crystal & symmetry & case & experimental value & theory & calculated E$_{gap}$ [eV] \\
\hline
monoclinic Ga$_{2}$AlSbAs$_{2}$ & Cm & - & - & r2SCAN meta-GGA & 0.67 \\
monoclinic titanium tin selenide (TiSn$_{2}$Se$_{6}$) & C2/m & 2D slab, 2 monolayers & - & r2SCAN+rVV10 & 0.00 \\
trigonal magnesium zinc oxide (MgZnO$_{2}$) & P3m1 & (11-20)-oriented surface, 4.9 Å thick layer & Mg0.5Zn0.5O (alloy): band gap = 4.5 eV (film, metastable solid solution) & HSE06 hybrid DFT & 3.86 \\
orthorhombic Hf$_{4}$TiSnSiGeO$_{16}$ & Pmmm & - & - & HSE06 hybrid DFT & 3.33 \\